DFT results

AlF adsorbate on NiAl(100), Al-terminated / detailed balance with unit sticking on RPBE//rev-vdW-DF2 (remark: the same calculation in rev-vdW-DF2 missed its lab check on binding energies) / log10 of the desorption rate constant in s⁻¹ (200 °C): -8.3 / log10 of the desorption rate constant in s⁻¹ (300 °C): -4.1 / log10 of the desorption rate constant in s⁻¹ (400 °C): -1.2
diamond-cubic Ge, Hg substitutional, at the measured lattice, charge -1, spin 1/2, about Cs symmetry, nucleus: Ge with 4 Ge at 2.45 Å, 3.94 Å from the atom with the most spin, mean of 2 alike / HSE06 (remark: probably depends on the cell's size; sensitive to the k-mesh; the isotropic part lacks core polarization) / principal ⁷³Ge hyperfine value (smallest in size): -3.23 MHz / principal ⁷³Ge hyperfine value (middle in size): -3.43 MHz / principal ⁷³Ge hyperfine value (largest in size): -9.95 MHz